At the ωB97M(2)//PBE0-D3(BJ) level, the gas-phase reaction Hf(iBu)(OMe)3 → HfH(OMe)3 + Me2C=CH2 (remark: not checked against measurements) shows an enthalpy of reaction at 298 K of 103.4 kJ mol⁻¹. According to ωB97M(2)//PBE0-D3(BJ), the gas-phase reaction SiMe3(OMe) + NH3 → SiMe2(NH2)(OMe) + CH4 has an enthalpy of reaction at 298 K of -67.7 kJ mol⁻¹.